DFT results

crystal  symmetry  case  method  remark  result
orthorhombic VMgO3  Cmcm  -  TM  -  net spin moment 0.20 μB per atom
trigonal Al2AgAu2Ca  P-3m1  -  r2SCAN+SOC  -  DOS near EF (about ±0.2 eV) 0.349 states/eV per atom
monoclinic diindium pentatelluride  C2/m  -  rVV10  -  electron band mass 0.26 m_e
triclinic Pd2LaMg10  P-1  neutral Mg on the Pd site, periodic cell with 26 atoms  GAM  -  DOS near EF (about ±0.4 eV) 0.668 states/eV per atom
orthorhombic BiAu2In  Pmmn  neutral Au on the Bi site, 32-atom host supercell, chemical potentials taken from the elemental phases  HSE06  doubtful: it includes the strain energy of another functional's geometry  defect formation enthalpy ΔHf 0.52 eV
Ag3Cu  P4/nmm  -  TPSS  -  DOS near EF (about ±0.4 eV) 0.288 states/eV per atom
La2PtSi2  C2/m  (010) surface, 8.6 Å film  HSE03  -  E_vac − EF 3.32 eV
trigonal In4Sr2Ba3  P-3m1  -  MACE-MPA-0 (machine-learned potential)  without LO-TO splitting  highest-frequency Γ mode without LO–TO splitting 111 1/cm
glaserite-type Ru2NaRb3O8  -  F at the O position (2-fold site), 1/24 substitution  RS-DDH  doubtful  calculated largest energy gap near the Fermi level 3.546 eV; calculated HOMO-LUMO energy gap ΔEHL 3.546 eV
Cs2SiF6  Fm-3m  Sb substituting for Si, 1 in 4  r²SCAN  -  cell parameter a 8.972 angstrom; mean distance between the dopant and its 6 nearest neighbours 2.037 angstrom; ΔV/V (per-atom volumes) 2.963 %
tetragonal ZnHgSe2  I-42d  -  r²SCAN  -  electron band mass 0.05 m_e
monoclinic Zn2Be2Te3Se  Pm  -  PET-MAD-S 1.6+D3(BJ) (machine-learned potential)  -  bulk modulus B0 56 GPa